Computed values

At the PBEsol level, Cd2ZnSe2Te (P3m1, no. 156) shows a mean electron effective mass of 0.06 m_e.
At the r2SCAN level, Cs2PbF2Cl4 (I4/mmm) shows a mean electron effective mass of 0.72 m_e.
According to SCAN+rVV10, CsGeS3 (P-1, no. 2) has a mean electron effective mass of 0.77 m_e.
At the r2SCAN level, GaAl4N2P3 (I-4m2, no. 119) (remark: doubtful: the gap is so narrow that the bands may be inverted) shows a mean electron effective mass of 0.15 m_e.
At the r2SCAN level, In2Ga4AlAs7 (R3m, no. 160) shows a mean electron effective mass of 0.04 m_e.
According to r2SCAN, MgZnC (P4222) has a mean electron effective mass of 0.12 m_e.
At the r2SCAN+D3(BJ) level, C6H9N3S2 (P2_1, no. 4) (-1.2% (001) biaxial strain) shows a mean electron effective mass of 2.70 m_e.
According to r2SCAN+D3(BJ), ordered GaTe0.5S0.5 (R3m, no. 160) (-3% [1-100] uniaxial strain, lateral dimensions fixed) (remark: doubtful) has a mean electron effective mass of 0.19 m_e.
According to PBEsol, RbGaHf2O6 (P4/mmm, no. 123) (+1.5% (110) biaxial strain) has a mean electron effective mass of 0.44 m_e.
According to HLE17, C14H8S2 (P2_1/c, no. 14) (lattice fixed to that of C14H8Se2) (remark: doubtful) has a mean electron effective mass of 3.35 m_e.
At the r2SCAN level, ordered In0.2Ga0.8P (Cm, no. 8) (lattice fixed to that of InGa4As5) shows a mean electron effective mass of 0.07 m_e.
According to LDA, RbScTe2 (R-3m) has a mean electron effective mass of 0.53 m_e.
At the r2SCAN level, Li2TlCl5 (I4mm) shows a mean electron effective mass of 0.53 m_e.
At the LAK level, magnesium gallate (Cmce, no. 64) shows a mean electron effective mass of 0.32 m_e.
At the PBEsol level, ordered In0.2Ga0.8P0.4As0.6 (Imm2, no. 44) (-3% [010] uniaxial strain) shows a mean electron effective mass of 0.05 m_e.
According to PBEsol, potassium tetratitanate (C2/m, no. 12) (at a pressure of 8 GPa) (remark: doubtful) has a mean electron effective mass of 2.40 m_e.
According to PBEsol, CsH5P2O8 (P-1, no. 2) has a mean electron effective mass of 0.50 m_e.
According to r2SCAN+D3(BJ), ordered In0.875Ga0.125Se0.5S0.5 (P3m1, no. 156) (+1.5% [0001] uniaxial strain) has a mean electron effective mass of 0.20 m_e.
According to GLLB-SC, scheelite zirconium germanate (-1.5% (001) biaxial strain) has a mean electron effective mass of 0.89 m_e.
When unstrained As2Te3 (C2/m) is measured, the electron mass is 0.36 m_e (300 K). At the r2SCAN+D3(BJ) level, monoclinic arsenic telluride (+2% [001] uniaxial strain) shows a mean electron effective mass of 0.12 m_e.
At the HSE06 level, MgAgAlSe3 (Cm, no. 8) (-1% [010] uniaxial strain) shows a mean electron effective mass of 0.18 m_e.
At the r2SCAN level, AgLiCdSiS4 (I-4, no. 82) shows a mean electron effective mass of 0.28 m_e.
According to PBEsol, MgLaScO4 (Aem2, no. 39) (lattice fixed to that of MgLaLuO4) has a mean electron effective mass of 1.07 m_e.
According to r2SCAN, Zn6SnSSe6 (R3m, no. 160) has a mean electron effective mass of 0.17 m_e.
According to r2SCAN, HfSiO4 (I41/amd) (remark: doubtful: the result may have an error that comes from the set-up or the analysis) has a mean electron effective mass of 3.40 m_e.
According to r2SCAN+rVV10, C6H6O7 (P2_12_12_1, no. 19) (remark: doubtful) has a mean electron effective mass of 6.00 m_e.
At the r2SCAN level, ordered CuGa0.5Al0.5S2 (I-4, no. 82) (-3% [110] uniaxial strain) shows a mean electron effective mass of 0.23 m_e.
At the r2SCAN level, ordered Si0.375Ge0.625O2 (P1, no. 1) shows a mean electron effective mass of 0.45 m_e.
At the r2SCAN level, MgV2O5 (Cmcm, no. 63) (at a pressure of 6 GPa) shows a mean electron effective mass of 2.55 m_e.
As measured, BaO (phase not stated) at ambient pressure has an electron mass of 0.59 m_e (600 K, Hall mobility). According to TASK, NiAs-type barium oxide (at a pressure of 12 GPa) has a mean electron effective mass of 0.46 m_e.
According to rVV10, C10H8I2N2Pt (C2/c, no. 15) (remark: doubtful) has a mean electron effective mass of 2.74 m_e.
At the rVV10 level, C18H12N4 (P-1, no. 2) (+1.5% (001) biaxial strain) shows a mean electron effective mass of 1.34 m_e.